Computed values

According to HSE06 on r2SCAN geometries, hexagonal GaN (P63mc) with Mn substituting for 2.78% of the Ga atoms (1.2×10²¹ cm⁻³) (periodically repeated neutral impurity with 3m point symmetry, at the pure host's r2SCAN lattice constants, SOC not included) (remark: not checked against measurements) has a doping-induced valence-band-edge shift ΔEv for the lowest split component (majority spin) of -0.111 eV, a majority-spin VB edge spectral weight in the lowest split component of 79 %, a doping-induced valence-band-edge shift ΔEv for the second-lowest split component (majority spin) of 1.435 eV and a share of the valence-band-edge spectral weight in its second-lowest split component (majority spin) of 17 %.
According to hybrid DFT (HSE06), a complex of an interstitial H atom and Al on the Si site in quartz (silicon dioxide) (space group No. 154) (spin-polarized, total moment 1 μB at charge state +1 and 0 μB at charge state 0) (remark: from an extrapolated curve; such values missed their lab check) has a reorganization energy in charge state +1, from the optimized geometry of charge state 0 of 0.89 eV and a dimensionless Huang–Rhys coupling constant S for the defect relaxing in charge state +1 from its charge 0 geometry of 22.
At the DFT (r2SCAN) level, an O atom (bonded to 1 In and 2 Ga; 3.41 Å from the defect) at interstitial H (charge +1; as a hydroxyl; nearest metals In at 2.6 Å, Ga at 2.6 Å, In at 2.7 Å, In at 2.8 Å and In at 3.5 Å) in indium gallium oxide (amorphous, 2 In per 1 Ga) (remark: not checked against measurements; a learned potential made the glass; without the cell's charged background, about 0.2 eV higher per unit of positive charge; with the core hole its sign may differ) shows an O 1s binding energy shift in the initial-state approximation, relative to the O mean in the pristine film of -0.22 eV and an O 1s binding energy shift without final-state effects, relative to the same atom in the absence of the defect of -0.03 eV.
According to r2SCAN ΔSCF on r2SCAN+rVV10 geometries, a C atom (bonded to O and Co, and to Rh of the surface; one of 4 alike) of intact adsorbed dicobalt hexacarbonyl tert-butylacetylene on bare Rh(111) (coverage 1.01 per nm²) (remark: not checked against measurements; partly dissociated, with a bond stretched by over 18%; at best metastable, as a reacted form is lower) has a core-level C 1s binding-energy shift (relative to C bonded to O and Co in gaseous CCTBA, a mean over 6 such atoms, after adding the adsorbate-free surface's work function) of -2.66 eV, an initial-state part of the C 1s shift (relative to C bonded to O and Co in gaseous CCTBA, a mean over 6 such atoms, after adding the adsorbate-free surface's work function) of -0.02 eV and a final-state (screening) part of the C 1s shift (relative to C bonded to O and Co in gaseous CCTBA, a mean over 6 such atoms, after adding the adsorbate-free surface's work function) of -2.64 eV.